DFT results

At the DFT (r2SCAN) level, LaPdGe2 (Cmcm, no. 63) shows a Bader volume averaged over La sites of 22.5 Å^3, a Bader volume averaged over Pd sites of 20.3 Å^3 and a Bader volume averaged over Ge sites of 21.0 Å^3. At the DFT (r2SCAN) level, Sc2HfP (Cmcm, no. 63) shows a Bader volume averaged over Sc sites of 12.6 Å^3, a Bader volume averaged over Hf sites of 28.5 Å^3 and a Bader volume averaged over P sites of 25.1 Å^3. According to r²SCAN+rVV10, AuSe6Br2 (P-1, no. 2) has a Bader volume averaged over Au sites of 22.2 Å^3, a Bader volume averaged over Se sites of 26.2 Å^3 and a Bader volume averaged over Br sites of 32.2 Å^3. According to DFT (r2SCAN), TaMnIrGa (F-43m, no. 216) has a Bader volume averaged over Ta sites of 12.6 Å^3, a Bader volume averaged over Mn sites of 12.0 Å^3, a Bader volume averaged over Ir sites of 20.2 Å^3 and a Bader volume averaged over Ga sites of 11.6 Å^3. At the r²SCAN+rVV10 level, Y4AuTeSe2 (P2/m, no. 10) shows a Bader volume averaged over Y sites of 16.2 Å^3, a Bader volume averaged over Au sites of 36.8 Å^3, a Bader volume averaged over Te sites of 38.3 Å^3 and a Bader volume averaged over Se sites of 32.5 Å^3. At the DFT (r2SCAN) level, YZnIn (Imm2, no. 44) shows a Bader volume averaged over Y sites of 17.5 Å^3, a Bader volume averaged over Zn sites of 21.5 Å^3 and a Bader volume averaged over In sites of 29.1 Å^3. According to DFT (r2SCAN), Yb3Ni13B2 (P6/mmm) has a Bader volume averaged over Yb sites of 14.3 Å^3, a Bader volume averaged over Ni sites of 12.7 Å^3 and a Bader volume averaged over B sites of 7.6 Å^3. According to DFT (r2SCAN), AuSb (P6_3/mmc, no. 194) has a Bader volume averaged over Au sites of 22.5 Å^3 and a Bader volume averaged over Sb sites of 24.9 Å^3. At the r²SCAN+rVV10 level, Fr3OI (P6_3/mmc, no. 194) shows a Bader volume averaged over Fr sites of 43.1 Å^3, a Bader volume averaged over O sites of 17.8 Å^3 and a Bader volume averaged over I sites of 59.5 Å^3. According to DFT (r2SCAN), NiRu2PtAl4 (R-3m, no. 166) has a Bader volume averaged over Ni sites of 15.9 Å^3, a Bader volume averaged over Ru sites of 22.5 Å^3, a Bader volume averaged over Pt sites of 23.7 Å^3 and a Bader volume averaged over Al sites of 5.0 Å^3. According to DFT (r2SCAN), ZrW6Mo5 (Immm, no. 71) has a Bader volume averaged over Zr sites of 12.6 Å^3, a Bader volume averaged over W sites of 17.4 Å^3 and a Bader volume averaged over Mo sites of 15.4 Å^3. According to DFT (r2SCAN), Sc4In3Si (Pmm2, no. 25) has a Bader volume averaged over Sc sites of 13.3 Å^3, a Bader volume averaged over In sites of 32.6 Å^3 and a Bader volume averaged over Si sites of 30.4 Å^3. At the DFT (r2SCAN) level, Mg5PdAg6 (Immm) shows a Bader volume averaged over Mg sites of 6.2 Å^3, a Bader volume averaged over Pd sites of 21.7 Å^3 and a Bader volume averaged over Ag sites of 26.2 Å^3. According to r²SCAN+U, NaPb2PuCl8 (P2/m, no. 10) has a Bader volume averaged over Na sites of 9.8 Å^3, a Bader volume averaged over Pb sites of 24.7 Å^3, a Bader volume averaged over Pu sites of 20.8 Å^3 and a Bader volume averaged over Cl sites of 35.5 Å^3. At the r²SCAN+rVV10 level, FrNbS4 (C2/c, no. 15) shows a Bader volume averaged over Fr sites of 43.1 Å^3, a Bader volume averaged over Nb sites of 12.7 Å^3 and a Bader volume averaged over S sites of 31.7 Å^3. According to r²SCAN+U+rVV10, MnIn2SnI6 (R3) has a Bader volume averaged over Mn sites of 13.7 Å^3, a Bader volume averaged over In sites of 34.9 Å^3, a Bader volume averaged over Sn sites of 24.6 Å^3 and a Bader volume averaged over I sites of 48.4 Å^3.